Calculated properties

According to r2SCAN+rVV10, ScCl5 (space group P2/m, #10) has an electron mass (along b) of 0.77 m_e, an electron mass (along a) of 1.1 m_e and an electron mass (normal to the ab plane) of 28 m_e.
According to r²SCAN, Sc3Pt2CuIn3 (space group P-62m, #189) has a bulk modulus of 114 GPa.
At the r2SCAN+U level, Ba2CuFe2F14 (space group P-1, #2) shows a volume of 14.3 Å³ per atom.
At the r²SCAN level, SrCa4InAl5 (space group P-6m2, #187) shows a resistivity times mean free path along worst axis of 28.1 ×10⁻¹⁶ Ω m².
According to r2SCAN+rVV10, C13H9BF2N2O (space group Cc, #9) has a field gradient Vzz (B) of 0.30 ×10²¹ V/m², a field gradient's asymmetry (B) of 0.85, a quadrupole coupling size (B) of 0.293 MHz, a highest NQR line (B) of 0.163 MHz, a field gradient Vzz (O) of 13.0 ×10²¹ V/m² and a field gradient's asymmetry (O) of 0.02.
At the r²SCAN level, Ni2Pt3Ga3 (space group P63/mcm, #193) shows a quadrupole coupling size (Ga) of 28.6 MHz and a highest NQR line (Ga) of 14.3 MHz.
At the r²SCAN level, Na2N2O3·H2O (space group Pbcm) shows an energy of formation of -0.90 eV per atom.
According to r2SCAN+U, Rb2PbCuF6 (space group I4/m, #87) has a volume of 17.2 Å³ per atom.
According to r²SCAN, La4Mg3 (space group I4/mmm, #139) has a states at the Fermi level of 0.96 per eV per atom.
According to r²SCAN, TaB2 (space group I41/amd, #141) has an electrons per atom (filled shells, Ta 5d) of 4.0, a band centre from the Fermi level (filled shells, Ta 5d) of -5.14 eV, an electrons per atom (filled shells, B 2p) of 2.5 and a band centre from the Fermi level (filled shells, B 2p) of -6.75 eV.
At the r²SCAN level, La2ScGa (space group P21/m, #11) shows a states at the Fermi level of 0.72 per eV per atom.
At the r2SCAN+rVV10 level, PdTe5 (space group P2/m, #10) shows an absorption of a small sphere in water (400 to 700 nm) of 13 μm²/μm³ and an absorption of a small sphere in water (700 to 1350 nm) of 1.9 μm²/μm³.
According to r²SCAN, SrCaPd4Ge2 (space group P-6m2) has a plasma frequency of 5.63 eV, a rms Fermi velocity of 7.13 ×10⁵ m/s, a resistivity times mean free path of 11.9 ×10⁻¹⁶ Ω m², a lowest plasma frequency of 2.54 eV, a highest plasma frequency of 6.65 eV and a resistivity times mean free path along best axis of 8.85 ×10⁻¹⁶ Ω m².
According to r²SCAN, La2MgNi2Al3 (space group Cm, #8) has an absorption of a small sphere in water (400 to 700 nm) of 17 μm²/μm³ and an absorption of a small sphere in water (700 to 1350 nm) of 5.4 μm²/μm³.
At the r²SCAN level, Sr(N3)F (space group P21/m) shows a shear modulus of 20.7 GPa, a Young's modulus of 52.3 GPa, a Poisson ratio of 0.26, a density of 3.42 g/cm³, a hydrostatic bulk modulus of 30.4 GPa and a universal anisotropy index of 2.6.
At the HSE06 level, BaPb2MnCl8 (space group P2/m, #10) shows a calculated least direct gap of 4.25 eV and a calculated band gap with spin-orbit coupling of 3.66 eV.
At the r2SCAN+rVV10 level, NiPd3Se8 (space group C2/m, #12) shows a mean Bader charge (Ni) of 0.49 e, a mean Bader charge (Pd) of 0.27 e and a mean Bader charge (Se) of -0.16 e.
At the r2SCAN+rVV10 shifted to the HSE06 gap level, CsIn5Br6 (space group C2/m) shows a refractive index at long wavelengths of 2.28, an electronic permittivity of 5.18, a refractive index at 589 nm of 2.50, a birefringence at long wavelengths of 0.022, a birefringence at 589 nm of 0.019 and an onset of direct absorption at 1 per μm of 2.37 eV.
At the r2SCAN+rVV10 level, HgAsP (space group R3m, #160) shows a hole mass (in the ab plane) of 4.1 m_e and a hole mass (along c) of 0.11 m_e.
At the r2SCAN+rVV10 level, Ba2ZnScSe5 (space group Cmc21, #36) shows a states at the Fermi level of 0.52 per eV per atom.
According to r²SCAN, Mg3Pt4Ga4 (space group Immm) has a unscreened plasma energy of free electrons of 4.79 eV, a least unscreened plasma energy over polarisations of 4.73 eV, a lowest plasmon of 15.07 eV, a plasmonic quality −ε1/ε2 at 633 nm of 0.85, a sunlight absorbed by an opaque piece of 31 % and a daylight through a 10 nm film of 30 %.
According to r2SCAN+rVV10, EuCuScTe3 (space group Cmcm, #63) has a sizes of spin moments (with spin-orbit coupling, Eu) of 6.87 μB and a net spin moment (with spin-orbit coupling) of 6.97 μB per formula unit.
According to r²SCAN, HfNb2Ga4 (space group I4/mmm, #139) has a quadrupole coupling size (Nb) of 71.7 MHz, a highest NQR line (Nb) of 11.9 MHz, a field gradient Vzz (Ga) of -8.43 ×10²¹ V/m², a field gradient's asymmetry (Ga) of 0.28, a quadrupole coupling size (Ga) of 34.9 MHz and a highest NQR line (Ga) of 17.7 MHz.
At the r²SCAN level, Ba3Al10GeO20 (space group C2/m, #12) shows an elastic constant (C44) of 94.5 GPa, an elastic constant (C55) of 84.0 GPa, an elastic constant (C66) of 60.4 GPa, an elastic constant (C15) of 4.4 GPa, an elastic constant (C25) of 13.0 GPa and an elastic constant (C35) of -12.4 GPa.